{"formula": "wurtzite CdS", "xc": "r2SCAN+rVV10", "formation energy from the elements [eV/atom]": -0.8, "lab value": "formation enthalpy -154.56 kJ/mol, or -0.80098 eV/atom (298 K)"}
{"formula": "Pr3Ir7Ga2", "sg": "R-3m, rhombohedral", "xc": "DFT (r2SCAN)", "formation energy from the elements [eV/atom]": -0.7}
{"formula": "TaCoSi", "sg": "Pnma, orthorhombic", "xc": "DFT (r2SCAN)", "formation energy from the elements [eV/atom]": -0.7}
{"formula": "ZrTe", "sg": "I41md, tetragonal", "xc": "DFT (r2SCAN)", "formation energy from the elements [eV/atom]": -1.0}
{"formula": "Pt2InSn", "sg": "P-6m2", "xc": "DFT (r2SCAN)", "formation energy from the elements [eV/atom]": -0.6}
{"formula": "Ta2Nb4SnC2P3", "sg": "P-6m2, hexagonal", "xc": "DFT (r2SCAN)", "formation energy from the elements [eV/atom]": -0.8}
{"formula": "Ta2Mn3Ge", "sg": "P63/mmc", "xc": "DFT (r2SCAN)", "formation energy from the elements [eV/atom]": -0.2}
{"formula": "ZrTa3Re4", "sg": "R3m, rhombohedral", "xc": "DFT (r2SCAN)", "formation energy from the elements [eV/atom]": -0.2}